First-principles data

diamond (C), doped with 10^19.3 cm⁻³ B, grown at 1500 °C
functional: our DFT code (r²SCAN)
remark: an upper limit
log₁₀(compensating charge density/cm⁻³): 12

zinc phosphorus trisulfide (Zn2P2S6) (space group C2/m)
functional: HSE06+D3
ΔEf: -0.53 eV atom⁻¹

4H polytype of SiC containing 10^17.2 Al dopant atoms/cm³ after growth at 1200 °C in a 10^−1 bar hydrogen ambient with anion share 1
functional: VASP (PBEsol)
remark: hydrogen from H2 or its compound with the anion, whichever gives it the lower chemical potential
log10 p (cm^-3): 16.88
acceptor depth: 0.160 eV
dopant chemical potential relative to saturation: -1.08 eV

Ca2Ge4LaMg4 (space group Immm), (110) face
functional: r2SCAN meta-GGA
remark: perhaps lowered by a distortion
E_surf: 0.89 J/m^2